Computed values

antiperovskite PtCu₃N, (310) facet by r²SCAN => WF 4.93 eV
orthorhombic Ga3 Ge1 Sr2 (Fmmm, #69), (111) facet by r²SCAN => surface energy 0.80 J m⁻²
tetragonal Al1 Be1 Cu1 Hg1 Te4 (I4̄, #82), (110) facet by r2SCAN+rVV10 => surface energy 0.47 J m⁻²
trigonal Ge3 Se5 (P3̄m1, #164), (011̄3) facet by GGA-PBEsol => surface energy 0.25 J m⁻²